elementary step cyclo[CCHCH(O)CHCH]* + O* -> cyclo[CCCHCH(O)CH]* + OH* on the Rh(100) surface by optB88-vdW//rev-vdW-DF2 (remark: not checked against measurements) → reaction energy (each species adsorbed separately) 0.10 eV